First-principles data

Calculations on an O atom (bonded to W) of gaseous tetrachlorooxotungsten (WOCl4) (free gas-phase molecule) with r2SCAN on r2SCAN+rVV10 geometries yield a Bader charge on O in the ground state of -0.72 e and a q_Bader(O) with the core hole (hole charge included) of -0.46 e. With r2SCAN, we obtain for the point defect Ti_Si in C54-TiSi₂ (remark: not checked against measurements) a lowest eigenvalue of the elastic dipole tensor (positive for lattice expansion) of 1.1 eV, an intermediate principal elastic dipole component (sign convention: positive = expansive) of 4.4 eV and a largest eigenvalue of the defect force-dipole tensor (positive when the defect expands the lattice) of 12.8 eV. With LAK on r2SCAN geometries, we obtain for a Ga atom (bonded to 4 O; 3.10 Å from the defect) at interstitial H (charge -1; as a hydroxyl; nearest metals Ga at 2.4 Å, In at 2.8 Å, In at 2.9 Å, In at 3.1 Å and Ga at 3.1 Å) in amorphous In-Ga-Zn oxide (In:Ga:Zn = 3:2:1) (remark: such values missed their lab check; a learned potential made the glass; metals trap two of the electrons, and in HSE06 such forms are almost never as stable as charge +1; includes a lasting rearrangement of the glass) a ⁷¹Ga quadrupole coupling constant (C_Q) of 24.3 MHz. Calculations on an O atom (bonded to 2 Ga and 1 Zn; 3.04 Å from the defect) at an O vacancy (charge 0; the missing O was bonded to 2 In and 1 Ga; nearest metals In at 1.5 Å, Ga at 1.9 Å, Zn at 3.0 Å, In at 3.1 Å and Ga at 3.4 Å) in amorphous InGaZnO4 of low density (4.75 g/cm³) with HSE06 on r2SCAN geometries (remark: such values missed their lab check; a learned potential made the glass; includes a lasting rearrangement of the glass; the sign means little, as η is near 1) yield a nuclear quadrupole coupling constant C_Q of ¹⁷O of 5.61 MHz. With r2SCAN-D4//ωB97X-D3(BJ), we obtain for the gas-phase ion-pair formation e⁻ + SiCl2(thf) → SiCl2⁻ + THF⁺ + e⁻ (thf: tetrahydrofuran) (remark: not checked against measurements) a thermochemical onset at 0 K of 8.39 eV. Calculations on the gas-phase oxidative addition Ir(MeCp) + CH3OH → IrH(CH3O)(MeCp) with r2SCAN-D4//ωB97X-D3(BJ) (remark: the same calculation in ωB97M-V missed its lab check on activation energies; strong spin-orbit coupling is left out) yield an activation enthalpy ΔH‡ at 298 K for the triplet pathway from isolated reactants of -70.9 kJ/mol. With HSE06 on r2SCAN geometries, we obtain for an O atom (neighbours Ga at 1.89 Å (which has 4 O), Zn at 1.97 Å (4 O), Zn at 2.01 Å (4 O), Zn at 2.04 Å (4 O); 2.21 Å from the defect) at an O vacancy (charge +2; the missing O was bonded to 2 Ga and 1 Zn; nearest metals Ga at 1.7 Å, Zn at 1.9 Å, Ga at 1.9 Å, Zn at 3.3 Å and In at 3.3 Å) in a-InGaZnO (In:Ga:Zn = 1:1:2) (remark: such values missed their lab check; a learned potential made the glass; the structure isn't a minimum in HSE06; includes a lasting rearrangement of the glass) a nuclear quadrupole coupling constant C_Q of ¹⁷O of 2.55 MHz and a η (EFG) of 0.55. Calculations on the point defect Ni_Hf in monoclinic HfO₂ [P2₁/c, no. 14] (total spin moment of 1 μB in the -1 charge state and 2 μB in the -2 charge state) with HSE06 (remark: the spin is unsure; such barriers missed their lab check, and real ones can be far lower) yield a classical barrier to electron trapping by the defect in charge state -1, from configuration-coordinate curves of 1.77 eV and a ΔEb for e⁻ capture (Marcus), initial charge state -1 of 2.07 eV. With HSE06, we obtain for the point defect Ta_Si in c-Si (q = -1, spin state 2S = 2) (remark: from a small supercell, whose images affect the defect strongly) an on-site IFC of Ta (isotropic) of 15.8 eV/Å². With PBE0-D3(BJ)//ωB97X-D3(BJ), we obtain for dissociative electron attachment to gas-phase SiO₂ yielding SiO⁻ + O (remark: not checked against measurements) a thermochemical onset at 0 K of 4.04 eV. Calculations on germanium replacing iridium at the 60-degree (1/2)⟨110⟩ dislocation in Ir [Fm3̄m, no. 225] (b = 1/2⟨110⟩, line direction ⟨110⟩, slip plane (111), defect spacing of 8.1 Å along the line) with r2SCAN on PBEsol geometries (remark: this method missed its lab check in other metals) yield a binding energy to the dislocation (positive = attractive) of 0.72 eV. Calculations on the gas-phase dissociation MoFCl2⁺ → MoFCl⁺ + Cl with ωB97M-V//ωB97X-D3(BJ) (remark: not checked against measurements) yield a ΔE of dissociation at 0 K of 3.62 eV. With r2SCAN, we obtain for an In atom (bonded to 5 O and 1 H; to 6 O without the defect; 1.97 Å from the defect) at an O vacancy holding one H (charge +1; as H on metal; the missing O was bonded to 1 In and 2 Ga; nearest metals Ga at 1.8 Å, In at 2.0 Å, Ga at 2.7 Å, Ga at 3.0 Å and In at 3.2 Å) in indium gallium oxide (amorphous, 1 In per 1 Ga) (remark: such values missed their lab check, which had only other elements; a learned potential made the glass) a ¹¹⁵In NQCC (C_Q) of 180 MHz and a η (EFG) of 0.82. Calculations on monoclinic (P21/c) Hf₀.₅Zr₀.₅O₂ with La on 6.25% and Ge on 3.12% of cation sites and compensating vacancies on 1.56% of O sites (σ = 0, single SQS configuration, Zr₁₅Hf₁₄La₂GeO₆₃) with r2SCAN+rVV10 yield an effective coordination of Ge atoms of 5.8, a mean bond length around Ge of 1.934 angstrom, an effective coordination of O atoms of 3.3 and a mean bond length around O of 2.129 angstrom. Calculations on Pt₂CuIn [P4/mmm, no. 123] with TASK (remark: not checked against measurements) yield a G/A (ballistic) across (001) of 0.587 ×10¹⁵ S/m², a G/A (ballistic) across (100) of 0.448 ×10¹⁵ S/m², a G/A (ballistic) across (110) of 0.458 ×10¹⁵ S/m², a G/A (ballistic) across (101) of 0.546 ×10¹⁵ S/m², a G/A (ballistic) across (111) of 0.524 ×10¹⁵ S/m² and a ballistic conductance per area, mean over all planes of 0.509 ×10¹⁵ S/m². Calculations on gaseous CF2I2⁻ (doublet, anion of: difluorodiiodomethane) with ωB97X-D3(BJ) yield a r(C-F) (center to ligand) of 1.338 angstrom, a shortest central atom–ligand distance d(C–I) of 2.462 angstrom, a longest C(center)–I(ligand) distance of 2.479 angstrom, a θ_F-C-F of 105 deg, an angle F-C-I of 106 deg and a θ_I-C-I of 126 deg.